DFT results

YSi3 (#139), tantalum at the yttrium position (Ta_Y) (site 1 of 2), 1/8 substitution | PBEsol+U | density of states within about 0.4 eV of the Fermi energy: 0.393 states/eV per atom
MoIr3 (P63/mmc), Au substituting for Ir, 1 in 18 | OFR2 | density of states within about 0.4 eV of the Fermi energy: 0.701 states/eV per atom